* (C8H14N2)Cl2 (P-1): r²SCAN+rVV10 nearest neighbours (H–N) 1.03 Å, nearest neighbours (C–H) 1.09 Å, nearest neighbours (C–C) 1.39 Å, nearest neighbours (H–Cl) 2.14 Å
* Ni1 Zn2 Zr1 (F-43m): r2SCAN nearest neighbours (Ni–Zn) 2.67 Å, nearest neighbours (Zr–Ni) 2.67 Å, nearest neighbours (Zr–Zn) 2.67 Å
* Cs3 O7 Rb1 V2 (C2/m): r2SCAN nearest neighbours (V–O) 1.68 Å, nearest neighbours (Rb–O) 2.90 Å, nearest neighbours (Cs–O) 2.93 Å
* Bi2 La4 Si1 (I-42d): r²SCAN+rVV10 nearest neighbours (La–Si) 3.03 Å, nearest neighbours (La–Bi) 3.26 Å
* Ga1 O5 Sr1 W1 (C2/c): r²SCAN+U nearest neighbours (Ga–O) 1.83 Å, nearest neighbours (W–O) 1.94 Å, nearest neighbours (Sr–O) 2.48 Å
* As2 Fe1 K2 O8 (P-3): r²SCAN+U nearest neighbours (As–O) 1.67 Å, nearest neighbours (Fe–O) 1.94 Å, nearest neighbours (K–O) 2.64 Å
* Nd2 Rb2 S6 U1 (C2/m): r²SCAN+rVV10 nearest neighbours (U–S) 2.71 Å, nearest neighbours (Nd–S) 2.83 Å, nearest neighbours (Rb–S) 3.35 Å
* BaAg2MnBr8 (P-1): r²SCAN+U+rVV10 nearest neighbours (Ag–Br) 2.60 Å, nearest neighbours (Mn–Br) 2.65 Å, nearest neighbours (Ba–Br) 3.21 Å
* AgFeCl5 (C2/c): r²SCAN+U+rVV10 nearest neighbours (Fe–Cl) 2.18 Å, nearest neighbours (Ag–Cl) 2.44 Å
* C16H14O5 (P-1): r²SCAN+rVV10 nearest neighbours (H–O) 0.99 Å, nearest neighbours (C–H) 1.08 Å, nearest neighbours (C–O) 1.23 Å, nearest neighbours (C–C) 1.35 Å
* Ag1 Ga3 La2 Pd4 (P-4m2): r2SCAN nearest neighbours (Pd–Ga) 2.49 Å, nearest neighbours (Pd–Ag) 2.68 Å, nearest neighbours (La–Pd) 3.23 Å
* Ag5AuTe6 (C2/m): r²SCAN+rVV10 nearest neighbours (Au–Te) 2.74 Å, nearest neighbours (Ag–Te) 2.85 Å
* Ag1 Ba3 Ga2 (Cmmm): r2SCAN nearest neighbours (Ba–Ga) 3.44 Å, nearest neighbours (Ba–Ag) 3.49 Å
* VF3·2H2O (P21/c): r²SCAN+U+rVV10 nearest neighbours (O–H) 0.98 Å, nearest neighbours (H–F) 1.63 Å, nearest neighbours (V–F) 1.90 Å
* ordered CuBr0.5Cl1.5 (C2/m): r²SCAN+rVV10 nearest neighbours (Cu–Cl) 2.27 Å, nearest neighbours (Cu–Br) 2.40 Å
* Ga2 Hf1 Zn2 Zr1 (P-3m1): r2SCAN nearest neighbours (Zn–Ga) 2.46 Å, nearest neighbours (Hf–Zn) 2.91 Å, nearest neighbours (Zr–Ga) 2.95 Å
* Pd5AlSn (P4/mmm): r2SCAN nearest neighbours (Pd–Al) 2.50 Å, nearest neighbours (Pd–Pd) 2.82 Å, nearest neighbours (Pd–Sn) 2.82 Å
* Mo1 Nb1 Pt4 (Pmmm): r2SCAN nearest neighbours (Pt–Pt) 2.71 Å, nearest neighbours (Mo–Pt) 2.78 Å, nearest neighbours (Nb–Nb) 2.78 Å
* Co1 O6 Te1 Zn1 (P-31c): r²SCAN+U nearest neighbours (Co–O) 1.87 Å, nearest neighbours (Te–O) 1.93 Å, nearest neighbours (Zn–O) 2.13 Å
* Cu1 O4 Rh1 Zn1 (Imma): r2SCAN nearest neighbours (Zn–O) 1.96 Å, nearest neighbours (Cu–O) 2.01 Å, nearest neighbours (Rh–O) 2.02 Å
* Cl6 Pu1 Rb1 Y1 (P-31c): r²SCAN+U nearest neighbours (Y–Cl) 2.65 Å, nearest neighbours (Pu–Cl) 2.87 Å, nearest neighbours (Rb–Cl) 3.31 Å
* RuCuP (Pmn21): r2SCAN nearest neighbours (Cu–P) 2.21 Å, nearest neighbours (Ru–P) 2.30 Å
* Cu6 Ni1 Rh2 (P-1): r2SCAN nearest neighbours (Cu–Cu) 2.48 Å, nearest neighbours (Ni–Cu) 2.54 Å, nearest neighbours (Rh–Rh) 2.55 Å
* Ba1 Pd3 Sn1 (Imma): r2SCAN nearest neighbours (Pd–Sn) 2.64 Å, nearest neighbours (Ba–Pd) 3.31 Å
* Ce3 Rb3 S8 Y1 (R-3m): r²SCAN+rVV10 nearest neighbours (Y–S) 2.76 Å, nearest neighbours (Ce–S) 2.81 Å, nearest neighbours (Rb–S) 3.33 Å
* ordered Sr0.8Ca0.2H2 (R-3m): r2SCAN nearest neighbours (Ca–H) 2.34 Å, nearest neighbours (Sr–H) 2.50 Å
* Fe1 Sn4 Y2 (Amm2): r2SCAN nearest neighbours (Fe–Sn) 2.49 Å, nearest neighbours (Sn–Sn) 2.96 Å, nearest neighbours (Y–Sn) 3.21 Å
* C15H10KNO5 (P21): r²SCAN+rVV10 nearest neighbours (O–H) 1.00 Å, nearest neighbours (C–H) 1.08 Å, nearest neighbours (C–O) 1.22 Å, nearest neighbours (C–C) 1.38 Å, nearest neighbours (C–N) 1.40 Å, nearest neighbours (K–O) 2.63 Å
* Fe1 Ni2 Ti1 (P4/mmm): r2SCAN nearest neighbours (Ni–Ni) 2.54 Å, nearest neighbours (Ti–Fe) 2.54 Å
* Bi1 Mg2 O6 P1 (Pnma): r2SCAN nearest neighbours (P–O) 1.52 Å, nearest neighbours (Mg–O) 1.96 Å, nearest neighbours (Bi–O) 2.19 Å
* O5 Ta1 W1 (C2/c): r²SCAN+U nearest neighbours (W–O) 1.87 Å, nearest neighbours (Ta–O) 1.94 Å
* Al2 Fe5 Zn1 (I4/mmm): r2SCAN nearest neighbours (Fe–Al) 2.53 Å, nearest neighbours (Fe–Fe) 2.53 Å, nearest neighbours (Fe–Zn) 2.53 Å